Calculated properties

Crystal	Space group	measured	Method	Shear modulus μ [GPa]	Elastic modulus [GPa]	Poisson ratio	Mass density [g cm⁻³]	Bulk modulus [GPa]	Universal elastic anisotropy (AU)
cubic BaSr7	Fm-3m	-	r2SCAN	6.5	16.5	0.26	2.66	11.5	3.7
Tm3Mn3Ga2Si	P-62m	-	r2SCAN	59.6	143	0.20	8.08	80.4	0.49
monoclinic P4Sr3Zn2	C2/m	-	r2SCAN	38.0	93.7	0.23	4.17	58.1	0.21
tetragonal IrSn8Sr2	P4/mmm	-	r2SCAN	31.2	79.4	0.27	7.55	57.8	0.07
hexagonal Au7Ca2Zn12	P-6	-	r2SCAN	14.5	41.2	0.42	10.1	87.1	2.2
monoclinic C13H9BF2N2O	Cc	-	r2SCAN+rVV10	5.8	14.7	0.26	1.58	9.1	2.4
orthorhombic C2CrLa	Amm2	-	r2SCAN	62.8	162	0.29	6.04	125	0.44
orthorhombic AgF2	-	density = 5.942 g/cm³ (293 K)	r2SCAN	20.6	55.1	0.34	5.79	54.7	1.9